First-principles data

## otherwise H-terminated Si(001)-(2×1), reaction Br* + H* → HBr(g) (recombinative desorption) at facing atoms of two dimer rows (Si-Br and Si-H), 2.36 nm² surface cell
rev-vdW-DF2//r2SCAN+rVV10 results
remark: r2SCAN+rVV10 missed its lab check on barriers; no saddle was found
activation barrier: 3.26 eV